First-principles data

When Sn at the Si position (Sn$_\text{Si}$) in WTi$_2$C$_2$Si (P6$_3$/mmc, hexagonal) (1 in every 8 substituted) is calculated with PET-OMat-S (machine-learned potential), the substitution energy is 0.5 eV.
When Mg at the Cr position (Mg$_\text{Cr}$) (4-fold site) in Ca$_2$Cr$_2$O$_5$ (Cm, monoclinic) (1 in every 8 substituted) is calculated with GGA-PBEsol (remark: not the ground state; doubtful: it relaxed to a cell whose proportions differ from the given one's by over 8%), the substitution energy is -2.7 eV.
When Cd at the Zn position (Cd$_\text{Zn}$) (site 1 of 4) in ordered Mg$_{0.5}$Zn$_{0.5}$Se (Cm, monoclinic) (1 in every 8 substituted) is calculated with GGA-PBEsol, the substitution energy is 0.2 eV.
We ran r²SCAN on P at the Ge position (P$_\text{Ge}$) in yttrium oxyorthogermanate (C2/c, monoclinic) (1 in every 4 substituted) (remark: doubtful) and found that its substitution energy is 0.3 eV.
We ran MACE-MPA-0 (machine-learned potential) on Ge at the Sb position (Ge$_\text{Sb}$) (site 3 of 3) in Ga$_7$As$_2$Sb$_5$ (I-4m2, tetragonal) (1 in every 10 substituted) and found that its substitution energy is 0.4 eV.
When Ga at the Al position (Ga$_\text{Al}$) in Pt$_2$PdAl (P4/mbm, tetragonal) (1 in every 8 substituted) is calculated with MS-PBEl (remark: doubtful: it includes the strain energy of another functional's geometry), the substitution energy is 0.9 eV.
When Ni at the Co position (Ni$_\text{Co}$) (next to 4 Al, 4 Co and 4 W) in TiWCo$_3$Al$_3$ (P-4m2, tetragonal) (1 in every 12 substituted) is calculated with r²SCAN (remark: doubtful: it includes the strain energy of another functional's geometry), the substitution energy is -0.2 eV.
We ran HSE on Zr at the Ta position (Zr$_\text{Ta}$) in D022 tantalum trialuminide (I4/mmm, tetragonal) (1 in every 9 substituted) (remark: doubtful: it includes the strain energy of another functional's geometry) and found that its substitution energy is -0.4 eV.
We ran HSE on Cd at the Al position (Cd$_\text{Al}$) in NiAs-type aluminum arsenide (P6$_3$/mmc, hexagonal) (1 in every 24 substituted) and found that its substitution energy is 1.4 eV.
We ran GGA-PBEsol on Ta substituting for Ti (next to 1 C) in Ti3GaC (C2/m) (1 in 18) and found that its substitution energy is 0.3 eV.
When Na at the Nb position (Na$_\text{Nb}$) in A15 niobium-germanium (1 in every 24 substituted) is calculated with r²SCAN+SOC, the substitution energy is 2.2 eV.
We ran TM on Si substituting for Al in Ti4Al3 (Cmmm) (1 in 12) (remark: doubtful: it includes the strain energy of another functional's geometry) and found that its substitution energy is -0.8 eV.
We ran N12 on Si at the Pd position (Si$_\text{Pd}$) in L12 TiPd$_3$ (1 in every 24 substituted) and found that its substitution energy is 0.9 eV.
We ran r²SCAN on Ti substituting for V (site 2 of 3) in V7Ir (I4/mmm) (1 in 28) and found that its substitution energy is 0.5 eV.
When Ti substituting for Zr (next to 5 Rh and 3 Ru) in Zr3RuRh2 (P-3m1) (1 in 18) is calculated with SevenNet-0 (machine-learned potential), the substitution energy is 0.0 eV.
We ran LDA on Pb at the Sb position (Pb$_\text{Sb}$) in silver antimony sulfide (Pnma, orthorhombic) (1 in every 8 substituted) (remark: doubtful: it includes the strain energy of another functional's geometry) and found that its substitution energy is 0.2 eV.
When Sn at the Sb position (Sn$_\text{Sb}$) (next to 4 Ga) in ordered In$_{0.2}$Ga$_{0.8}$As$_{0.4}$Sb$_{0.6}$ (I-4m2, tetragonal) (1 in every 15 substituted) is calculated with LDA (remark: doubtful: it includes the strain energy of another functional's geometry), the substitution energy is 0.8 eV.
We ran GGA-PBEsol on In at the Sn position (In$_\text{Sn}$) in Y$_2$ZnSn (P-1, triclinic) (1 in every 8 substituted) and found that its substitution energy is 0.9 eV.
When Bi at the Hf position (Bi$_\text{Hf}$) (next to 6 Se) in ordered HfS$_{0.5}$Se$_{1.5}$ (P3m1, trigonal) (1 in every 8 substituted) is calculated with MACE-MPA-0+D3(BJ) (machine-learned potential), the substitution energy is 4.1 eV.
When Hf at the Ta position (Hf$_\text{Ta}$) in TaRh (P4/nmm, tetragonal) (1 in every 16 substituted) is calculated with BEEF-vdW (remark: doubtful: it includes the strain energy of another functional's geometry), the substitution energy is -0.3 eV.
We ran GGA-PBEsol on N at the O position (N$_\text{O}$) (site 8 of 9) in alumina (Pm, monoclinic) (1 in every 18 substituted) and found that its substitution energy is 5.4 eV.
When In substituting for Pb (site 2 of 4) in Pb4Cd2Se3Te3 (Cm) (1 in 12) is calculated with LDA, the substitution energy is 0.2 eV.
We ran rVV10 on Cl at the Se position (Cl$_\text{Se}$) (site 4 of 4) in VMo$_2$NbSe$_8$ (P-6m2, hexagonal) (1 in every 24 substituted) (remark: doubtful) and found that its substitution energy is -1.2 eV.
When Fe at the Mo position (Fe$_\text{Mo}$) in Ta$_2$MoPd (P4/mmm, tetragonal) (1 in every 8 substituted) is calculated with r²SCAN, the substitution energy is 0.8 eV.